First-principles data

Calculations on diffusion of the interstitial F along the Σ5 (310)[001] symmetric tilt grain boundary in fluorite CoSi2 with r²SCAN (remark: not checked against measurements; some host atoms leave their sites in the lowest form) yield a segregation energy from the same defect in bulk CoSi2 (negative if bound) of -1.48 eV. With r²SCAN, we obtain for diffusion of the pair of substitutional S and a vacancy on Si sites along the coincidence interface of Si-terminated CoSi2(111) with β-Si3N4(0001) (4:1 supercell match, relative rotation 0°, with the strain (-1.2% and -1.2%) applied to Si₃N₄) (remark: this method missed its lab check; an idealized interface; depends on the coverage, as the cell is narrow) a segregation energy from the same defect in bulk CoSi2 (negative if bound) of -0.64 eV.